Simulation summary

Q: What does DFT-PBEsol give for a neutral Pd vacancy (13-fold site) in Pd4GaAl3 in R3 (32-atom cell, from the pure elements)?
A: The formation enthalpy is 2.25 eV.

Task: estimate the DFT-HSE06 result for In substituting for Au (site 1 of 2) in La2Au3Ag in Fmmm (1 in 18) (remark: doubtful).
Answer: ΔE$_{sub}$ -0.05 eV